Computed values

[r2SCAN on PBEsol geometries] Co in P63/mmc, randomly placed P atoms on Co sites, 6.2 per 100 lattice sites, begun with parallel moments (remark: this functional tends to overestimate metals' moments): mean size of an atom's magnetic moment = 1.61 μB, largest size of an atom's magnetic moment = 1.84 μB